RPBE on rescaled r2SCAN geometries gives a free-standing 0.74 nm diameter [10-10] nanowire of Al3Ni2 (P-3m1) (Al14Ni8 per period, 22 atoms in total) (remark: this method missed its lab check on elements' work functions; partly reconstructed from the ideal cut; a lower structure may have been missed; counted from a Fermi level inside its gap) a work function of 4.23 eV.

r2SCAN with HSE06 band edges gives interstitial Fe in Ga3AlP4 (P-43m) (an ordered alloy) (remark: a lower state may be missing; such peaks were too low in GaN) an emission peak if radiative (hole capture at charge 0) of 1.12 eV.

HSE06 on r2SCAN geometries gives an O atom (bonded to 3 In and 1 Ga; 2.63 Å from the defect) at an O vacancy (charge +2; the missing O was bonded to 3 In and 1 Ga; nearest metals In at 2.2 Å, In at 2.3 Å, Ga at 2.4 Å, In at 2.5 Å and In at 3.3 Å) in amorphous oxide with a metal composition of In:Ga:Zn = 2:1:1 (remark: such values missed their lab check; a learned potential made the glass) a quadrupole coupling C_Q of ¹⁷O of -2.90 MHz.

TASK on r2SCAN geometries gives 4H-SiC (P63mc) with a substitutional Se concentration of 3.0×10²¹/cm³ (6.25% of C lattice sites) (periodically repeated neutral dopants, h site coordinated by 4 Si, r2SCAN lattice constants of the pristine host, site symmetry 3m, no SOC) (remark: not checked against measurements; the structure may be peculiar to so small a cell; another form is close in energy, and other methods may prefer it; the conduction band edge is ill-defined) a shift on doping of the fourth-lowest level into which the conduction band edge splits of 0.413 eV and a spectral weight of the fourth-lowest level into which the conduction band edge splits of 22 %.

DFT-HSE06 predicts that monoclinic (P21/c) HfO2 with Mg on 6.25% of the cation sites and W on 6.25% of the cation sites (stress-free, one quasi-random Hf28Mg2W2O64 cell) (remark: not checked against measurements) has a shortest edge of the pseudocubic cell of 5.110 Å, a middle edge of the pseudocubic cell of 5.149 Å and a longest edge of the pseudocubic cell of 5.291 Å.

HSE06-D3(BJ)//r2SCAN+rVV10 with a ωB97M-V cluster correction predicts that the etch step (*Ge)(*GeF)2GeF + H(g) → (*GeF)2GeHF + *Ge• (H• breaking the Ge-Ge back bond) on Ge(110) with one F bonded to every outermost Ge atom (periodic surface cell, 1.36 nm² in area) (remark: not checked against measurements) has a reaction energy (from the separated reactants to the product) of -1.32 eV.

RPBE//r2SCAN+rVV10 predicts that the removal of one surface atom as SiF(g) on Si(111)(2×2) + 2.6 F/nm², adsorbed on the bare adatom–rest-atom surface (periodic surface cell, 1.53 nm² in area) (remark: not checked against measurements; a rebuilt layer, which a real surface needn't reach; an upper bound) has a removal energy (at the easiest site found, with any ligands taken from the surface) of 4.30 eV.

PBEsol on HSE06 geometries predicts that Ir on Zr's site in monoclinic ZrO2 (P21/c) (charge +2, spin 3/2, about C1 symmetry, nucleus: Zr with 7 O at 2.03 to 2.42 Å, 3.4 Å from the atom with the most spin) (remark: not checked against measurements) has a quadrupole coupling eQVzz/h of ⁹¹Zr of -33.2 MHz.

r2SCAN+rVV10 gives tin-doped ZrO2 in the polar Pca2_1 phase, Sn on 6.25% of cation sites ((001)-oriented film at -2% epitaxial strain, biaxial, one Zr30Sn2O64 special quasirandom structure, uniform switching through the t-phase) (remark: not checked against measurements) a switching barrier of 46.2 meV per formula unit, an energy of the reversed state relative to the start, with the dopants left in place of 0.7 meV per formula unit and a spontaneous polarization (half the charge switched along c) of 59.4 μC/cm².

r2SCAN ΔSCF gives an O atom (neighbours Ga at 1.87 Å (which has 4 O), Ga at 1.90 Å (4 O), Ga at 2.03 Å (3 O); 2.57 Å from the defect) at an O vacancy holding one H (charge -1; as H on metal; the missing O was bonded to 1 In and 2 Ga; nearest metals In at 1.9 Å, Ga at 2.0 Å, Ga at 2.8 Å, Ga at 3.5 Å and Ga at 3.6 Å) in amorphous In-Ga oxide (In:Ga = 1:5) (remark: not checked against measurements; a learned potential made the glass; it may ionize in a larger cell; metals trap two of the electrons, and in HSE06 such forms are almost never as stable as charge +1; without the cell's charged background, about 0.2 eV higher per unit of positive charge) a core-level O 1s binding-energy shift (relative to its element's mean in the defect-free film) of -0.46 eV.

DFT-r2SCAN predicts that Ru-doped Σ9 (114)[1-10] symmetric tilt grain boundary in bcc W (solute on the W site 1.3 Å away from the interface plane, boundary area of 0.85 nm² per solute atom) (remark: this method missed its lab check) has a segregation energy from a substitutional site in bulk W (negative if bound) of -1.13 eV.

DFT-r2SCAN gives a Zn atom (with a share of the trapped electrons; neighbours O at 1.87, 2.04 and 2.10 Å; nearest metal In at 2.52 Å; 3.88 Å from the defect) at interstitial H (charge -1; as a hydroxyl; nearest metals Zn at 2.3 Å, Zn at 2.6 Å, In at 2.7 Å, In at 2.9 Å and In at 2.9 Å) in amorphous In-Ga-Zn oxide (In:Ga:Zn = 5:1:6) (remark: a learned potential made the glass; it may ionize in a larger cell; metals trap two of the electrons, and in HSE06 such forms are almost never as stable as charge +1; includes a lasting rearrangement of the glass) a gain of s electrons in the atom's sphere (relative to the same atom without the defect) of 0.06.

r2SCAN+rVV10//rev-vdW-DF2 gives Pt(CH3)2(cod) adsorbed on Pt(111) (cod: 1,5-cyclooctadiene) (remark: the same calculation in rev-vdW-DF2 missed its lab check on binding energies) a harmonic free energy of adsorption at 10 Pa (200 °C) of -1.22 eV, a harmonic free energy of adsorption at 10 Pa (300 °C) of -0.92 eV and a harmonic free energy of adsorption at 10 Pa (400 °C) of -0.62 eV.

r2SCAN+rVV10 predicts that the band of the symmetric Hf-N stretch of NH2 bonded to Hf (one mode per cell) at the reacting site after the step N-H* + N-Hf(NH2)3* → (N)2Hf(NH2)2* + NH3 (earlier: HfCl4 binds at N-H and loses Cl as HCl, then NH3 replaces the grafted group's Cl with NH2, releasing HCl (three times)) on NH2/H-terminated AlN(10-10) (one NH2 on each surface Al, one H on each surface N) (computational cell 0.9 nm² in area) (remark: the product may have lower forms; less sure, as it couples to atoms that were held) has a harmonic wavenumber of 574 cm-1 and a harmonic wavenumber with D in place of H of 539 cm-1.

ωB97M-V/SMD//B3LYP-D4 gives Si-C bond breaking by HF2⁻ in the water-solvated Si(OH)3-CH3 cluster model of a low-permittivity organosilicate (no explicit water beyond the model, etchant concentration 1 mol·L⁻¹, associative mechanism) (remark: this method missed its lab check; the change with temperature is unreliable; B3LYP-D4 and ωB97M-V disagree, so the saddle may be misplaced; with so few waters the barrier may be far off) a Gibbs energy barrier at 80 °C (largest rise from the reactants or any minimum reached first) of 143.8 kJ/mol and a log10 of the Eyring rate per bond in s⁻¹ (80 °C, 1 mol/L of etchant) of -8.4.

DFT-PBEsol predicts that Pt lattice diffusion in face-centred cubic Ir (remark: the same calculation in r2SCAN missed its lab check) has an energy of the substitutional Pt above the most stable state of Pt there of 0.00 eV and an energy of the pair of substitutional Pt and a vacancy on Ir sites above the most stable state of Pt there of 1.74 eV.

optB88-vdW//rev-vdW-DF2 gives the surface reaction SiH3Cl* → SiH3* + Cl* over Si-terminated NiSi2(111) with a preadsorbed Cl density of 9.5 per nm² (slab area 1.15 × 10⁻¹⁴ cm² per cell) (remark: the same calculation in rev-vdW-DF2 missed its lab check on clean surfaces' barriers; the surface itself rearranges; the layer rearranges into a higher form than its reference, and a lower one may exist; it binds differently on the clean surface) an energy of the transition state less that on the clean surface, both relative to the gas of 2.39 eV.

r2SCAN on r2SCAN+rVV10 geometries gives a surface Si atom (bonded to 3 N, and to N of the adsorbate; 0.3 Å below the adsorbate-free surface's top heavy atom) beside reacted SiMe3(NHSiMe3) (split into C5H16NSi2 (on N and Si) and CH3 (on Si)) on pristine (0001) facet of β-phase Si3N4 (coverage = 0.67/nm2) (remark: the surface is metastable, as it has a lower form; other products may be lower) a Bader charge of Si (ground state) of 3.03 e and a Bader charge of Si (with the core hole, counting its charge) of 2.93 e.

DFT-HSE06 predicts that F on O's site next to N on O's site in cubic Sc2O3 (Ia-3) (in its lowest form at each charge) (remark: the supercell may bias an open shell's anisotropy; not checked against measurements) has a lowest principal value of the elastic dipole (positive if it expands the crystal) (charge +1, Fermi level at the valence band top) of 2.9 eV, a middle principal value of the elastic dipole (positive if it expands the crystal) (charge +1, Fermi level at the valence band top) of 3.7 eV and a highest principal value of the elastic dipole (positive if it expands the crystal) (charge +1, Fermi level at the valence band top) of 6.0 eV.

DFT-HSE06 predicts that interstitial O atom in the vicinity of the a-La2O3/a-SiO2 interface (3.2 Å deep in the a-La2O3 layer measured from interface 1, with bonds to 4 La and 1 O when charged +2, and to 4 La when charged -2) (remark: one site in one model; a metastable level; includes a wider rearrangement of the stack; the defect moves or rebonds away from this site; not converged with the cell's size; this method missed its lab check; includes rebonding) has a vertical level above valence band of amorphous La2O3 (charge +1 to 0) of 3.15 eV, a relaxation energy after the vertical transition (charge +1 to 0) of 2.06 eV and a mass-weighted displacement ΔQ between the charge states (+1/0) of 20.0 amu^½ Å.

r2SCAN ΔSCF predicts that an O atom (neighbours Ga at 1.84 Å (which has 4 O), Zn at 1.92 Å (5 O), Zn at 2.02 Å (4 O), Zn at 2.18 Å (4 O)) in Ga-Zn-O in the amorphous phase (Ga:Zn at. ratio 2:1) (pristine, quenched model 6) (remark: not checked against measurements; a learned potential made the glass) has a core-level O 1s binding-energy shift (relative to its element's mean in the defect-free film) of -0.29 eV.

r2SCAN+rVV10 gives atomic silicon (one atom) on a pristine freestanding monolayer h-BN nanosheet (saddle-point configuration for penetration) (remark: bonds of the sheet break open) a distance from the sheet's mid-plane of 0.34 Å, a Bader charge of Si of 2.11 e, a magnetic moment in the PAW sphere of Si of 0.00 μB, a shortest distance from the guest Si to the sheet's N of 1.70 Å, a shortest distance from the guest Si to the sheet's B of 1.85 Å and a largest displacement of an atom of the sheet of 2.46 Å.

PBEsol ΔSCF on r2SCAN+rVV10 geometries predicts that an F atom (bonded to W, and to Ga of the surface; F-W 2.07 Å, F-surface Ga 1.98 Å) of intact adsorbed WF6 on clean GaN(10-10) (coverage = 1.01/nm2) (remark: its lab check passed, but had no case like this; partly dissociated, with a bond stretched by over 18%) has a core-level F 1s binding energy (from the vacuum level of the adsorbate-free surface, calibrated to one measured line) of 690.48 eV.

DFT-r2SCAN gives interstitial H near the interface of HfO2 on Si(001) (0.6 Å into the amorphous HfO2 from interface 2, the lower (001) face of Si against HfO2, bonded to 1 O at charge +1, bonded to 1 Si at charge -1) (remark: one site in one model; one charge is only metastable; the same calculation in HSE06 missed its lab check) a transition level above valence band of Si (+1/0) of 1.23 eV and a transition level above valence band of Si (0/-1) of -0.21 eV.

r2SCAN ΔSCF on r2SCAN+rVV10 geometries gives a surface Hf atom (bonded to 6 O, and to O of the adsorbate; 1.6 Å below the adsorbate-free surface's top heavy atom) beside the adsorbed product of the step O-H* + O-AlMe(OiPr)* → (O)2Al(OiPr)* + CH4 (earlier: AlMe2(OiPr) monomer binds at O-H and loses Me as CH4) on hydroxylated monoclinic HfO2(-111), with 2.3 terminal OH and 2.3 bridging OH per nm² (coverage 0.76 per nm²) (remark: its lab check passed, but had no case like this; the product may have lower forms; less sure for a transition metal in a compound) a core-level Hf 4f7/2 binding-energy shift (relative to the substrate's own line) of 0.25 eV, an initial-state part of the Hf 4f7/2 shift (relative to the substrate's own line) of 0.20 eV and a final-state (screening) part of the Hf 4f7/2 shift (relative to the substrate's own line) of 0.05 eV.

PBEsol ΔSCF on r2SCAN+rVV10 geometries predicts that a C atom (bonded to 3 C and Hf; one of 2 alike) of intact adsorbed Hf(MeCp)2Me(OMe) on Ru(0001)-p(2×2)-O (θ = 1/4, hcp sites) (coverage = 0.57/nm2) (remark: not checked against measurements; at best metastable, as a reacted form is lower) has a core-level C 1s binding-energy shift (relative to C bonded to 3 C and Hf in gaseous Hf(MeCp)2Me(OMe), after adding the adsorbate-free surface's work function) of -0.10 eV.

r2SCAN+rVV10 gives the tetragonal (P42/nmc) phase of HfO2 doped with Ho on 6.25% of cation sites, with 1.56% of the O sites vacant for charge compensation (fully relaxed Hf30Ho2O63 supercell, one special quasi-random structure) an effective coordination number of Ho of 7.7, a mean bond length of Ho of 2.315 Å, an effective coordination number of Hf of 6.7, a mean bond length of Hf of 2.142 Å, an effective coordination number of O of 3.4 and a mean bond length of O of 2.151 Å.

DFT-r2SCAN gives an O atom (bonded to 3 In at 2.07 to 2.11 Å) (the lower in coupling of 2 such) in amorphous In2O3 (defect-free, quenched sample 7) (remark: such values missed their lab check; a learned potential made the glass) a quadrupole coupling C_Q of ¹⁷O of 4.75 MHz and a field-gradient asymmetry η of 0.38.

DFT-r2SCAN gives Ti interstitial in carbon-doped oxide (SiCOH) with CH3:Si = 2:3 (charge q = +1, EF − E_VBM = Eg/2, mean of the per-cell minimum-energy sites) (remark: not checked against measurements; the glass is a bond-switching model) a solution energy (against bulk Ti) of 1.37 eV and a solution energy (against a free Ti atom) of -3.27 eV.

r2SCAN on r2SCAN+rVV10 geometries gives the reaction Sn-O + H2 → Sn-H + H-O of one molecule with one Sn-O bond in amorphous ZnSnO3 (at one 2.09 Å bond picked as typical, with the attacked Sn bonded to 6 O, and the leaving O to 2 Sn and 1 Zn at angles of 98° and 108° to the bond) (remark: not checked against measurements; a learned potential made the glass; the search is unsure in glasses with a metal) an energy of the molecule beside the bond before it reacts (relative to the free gas and the empty glass) of 0.92 eV.

r2SCAN with half a core hole gives an O atom (neighbours Ga at 1.79 Å (which has 4 O), In at 2.10 Å (6 O), In at 2.13 Å (6 O)) in In-Ga-O in the amorphous phase (In:Ga at. ratio 2:1) (pristine, quenched model 3, 1 eV broadening, energies calibrated against the measured ZnO peak) (remark: such values missed their lab check; a learned potential made the glass) an onset of the O K-edge absorption (where the cross-section reaches 0.25 Mb) of 532.00 eV, a centroid of the O K-edge absorption (over 528 to 548 eV) of 538.93 eV, a peak energy of the O K-edge absorption (1st of 2 peaks) of 534.1 eV and a peak energy of the O K-edge absorption (2nd of 2 peaks) of 537.7 eV.

r2SCAN-D4/SMD//B3LYP-D4 predicts that the aqueous SnF3-OSn(OH)3 + OH⁻ reaction (Sn–O cleavage, SnO2 cluster model) (with 3 extra water molecules treated explicitly, 1 mol L⁻¹ etchant, via hydrolysis) (remark: this method missed its lab check; the change with temperature is unreliable; the metal has fewer neighbors than in many solids, so may react far more easily than its film; the metal may hold too few waters; ωB97M-V's barriers on metals are below measured ones; forms with a further bridge, which can be much lower, were left out) has a log10 of the Eyring rate per bond in s⁻¹ (80 °C, 1 mol/L of etchant) of 2.0.